| crystal | system | theory | remark | result |
|---|---|---|---|---|
| SiH$_3$(NiPr$_2$) on the 2×1 reconstructed Ge(100) surface terminated by one Cl per dimer atom | coverage 0.78 per nm², intact | r2SCAN+rVV10 | at best metastable, as a reacted form is lower in r2SCAN+rVV10 | Q$_{Bader}$(adsorbate), net 0.04 e; E$_{vac}$(after adsorption) − E$_{vac}$(before adsorption) -0.24 eV |
| m-HfO$_2$ (110) slab in vacuum (P21/c, 8 cation layers) | with 1 × (3 O replaced by 2 N) on each face per 38 Å² cell | r2SCAN+rVV10 | not checked against measurements | surface energy (mean of both faces, relative to the crystal and free NH3 and H2O at 0 K) 4.1 J/m^2; ΔE vs. bulk m-phase (P21/c) and free NH$_3$ and H$_2$O at 0 K 1205.9 meV per cation; net energy cost per swap of 3 O in the bare film for 2 N, supplied by NH$_3$ with loss of H$_2$O (negative if downhill) 5.155 eV; magnitude of the vacuum-level step across the film 0.00 eV; change in ionization potential relative to the bare film (from the bulk VBM, averaged over both surfaces) 0.07 eV |
| SiI3 adsorbed on Si/Ti-terminated Ti5Si3(0001) | - | r2SCAN+rVV10//rev-vdW-DF2 | the same calculation in rev-vdW-DF2 missed its lab check; run without spin, with rev-vdW-DF2's change with spin added; the program warned about an electronic state; some starts fell apart, so it may be short-lived | E$_{form}$ (ref. HI(g), SiH$_4$(g), H$_2$(g)) -5.65 eV |
| amorphous InGaZnO$_4$ quenched at 270 K/ps | Ga atom (bonded to 4 O at 1.78 to 1.89 Å), defect-free, quenched sample 7 | r2SCAN with semicore states | such values missed their lab check; a learned potential made the glass | ⁷¹Ga C_Q -20.8 MHz |
| pristine TiN(100) | reaction HfCl4 → HfCl3* + Cl* at a full inhibitor layer of aniline (bound by aniline → C6H6N* + ½ H2; 4.5 per nm²), 1.78 nm² cell, gas at 10 Pa | transition-state theory on optB88-vdW//r2SCAN+rVV10 | not checked against measurements; from a constrained structure, not a true saddle; other bonds change too; the inhibitors move aside, over an unknown barrier; with estimated vibrations | log10 of the net rate per site in s⁻¹ at 150 °C, for this reaction in the absence of competing ones -14.9; log10 of the net rate per site in s⁻¹ at 250 °C, for this reaction in the absence of competing ones -12.3; log10 of the net rate per site in s⁻¹ at 350 °C, for this reaction in the absence of competing ones -10.4 |
| reaction Ru(dmbd)* + O* → Ru* + CH3C(CH2)C(CH3)CH2O* on Ru(10-15) | dmbd: 2,3-dimethylbutadiene | harmonic transition-state theory on optB88-vdW//rev-vdW-DF2 | the same calculation in rev-vdW-DF2 missed its lab check on barriers; the saddle is only one stage's, and another may be higher; DFT didn't follow the whole path | log10(k$_f$/s⁻¹) at 200 °C, per site at unit coverages -10.6; log10(k$_f$/s⁻¹) at 300 °C, per site at unit coverages -6.4; log10(k$_f$/s⁻¹) at 400 °C, per site at unit coverages -3.5; log10 of the reverse reaction rate per site in s⁻¹ at unit coverages and 300 °C 2.9 |
| glassy Ga$_2$O$_3$ | O atom (bonded to 2 Ga at 1.76 to 1.80 Å), defect-free, quenched sample 3 | r2SCAN with semicore states | such values missed their lab check; a learned potential made the glass | C_Q(¹⁷O) -5.69 MHz |
| α-cristobalite SiO2(101) with 4.9 single silanols per nm² | surface O atom (bonded to 2 Si, and to Ru of the adsorbate; 2.1 Å below the adsorbate-free surface's top heavy atom) beside the adsorbed product of the step O-Ru(C5H5)* + H2 → O-RuH* + CpH (earlier: RuCp2 binds at O-H and loses Cp as CpH), coverage 0.61 per nm² | r2SCAN on r2SCAN+rVV10 geometries | the product may have lower forms | net Bader charge of the oxygen atom in the ground state -1.61 e; net Bader charge of the core-ionized oxygen atom, core-hole charge included -0.94 e |